formula, system, theory, remark, log10(k/s⁻¹) from the adsorbed state at 250 °C
bare W(110) surface, "reaction [C4H12NSi]* + HfCp(NMe2)3 → NMe2* + [C4H12NSi]Hf(C5H5)(NMe2)2* (HfCp(NMe2)3 = (cyclopentadienyl)tris(dimethylamido)hafnium) at a full inhibitor layer of bis(dimethylamino)dimethylsilane (bound by SiMe2(NMe2)2 → SiC4H12N* + C2H6N*; 1.3 per nm²), 1.48 nm² surface unit cell, gas-phase pressure of 10 Pa", transition-state theory on rev-vdW-DF2//r2SCAN+rVV10, "not checked against measurements; from a constrained structure, not a true saddle; with estimated vibrations", -29.3
a-SiO2 slab with 4.1 surface OH per nm², "reaction Ru(dmbd)(CO)3 → Ru(dmbd)(CO)2* + CO (Ru(dmbd)(CO)3 = tricarbonyl(2,3-dimethylbutadiene)ruthenium) at a full inhibitor layer of butylphosphonic acid (bound by BuPO3H2 + OH* → PC4H10O3* + H2O; 3.4 per nm²), less one molecule per cell,, 1.45 nm² surface unit cell, gas-phase pressure of 10 Pa", transition-state theory on HSE06-D3(BJ)//r2SCAN+rVV10, "not checked against measurements; from a constrained structure, not a true saddle; one patch of a glass that a learned potential made; the constraint may raise the top; the slab has a lower form; the true top may be higher; with estimated vibrations", -14.4
β-Si3N4(0001) surface terminated with 6.0 OH nm⁻² and 6.0 NH nm⁻², "reaction O-H* + HfCp(OMe)3 → O-Hf(OMe)3* + CpH (HfCp(OMe)3 = (cyclopentadienyl)trimethoxohafnium), 1.50 nm² surface unit cell, gas-phase pressure of 10 Pa", transition-state theory on HSE06-D3(BJ)//r2SCAN+rVV10, r2SCAN+rVV10 missed its lab check on sticking probabilities; a higher saddle may lie on the way; the slab has a lower form; with estimated vibrations, 2.7
a-Al2O3 slab with 7.2 surface OH per nm², "reaction SiH3Me → SiH2Me* + H* (SiH3Me = methylsilane), 1.11 nm² surface unit cell, gas-phase pressure of 10 Pa", transition-state theory on ωB97M-V//r2SCAN+rVV10, r2SCAN+rVV10 missed its lab check on sticking probabilities; includes a surface proton's move; one patch of a glass that a learned potential made; the slab has a lower form; with estimated vibrations, -0.3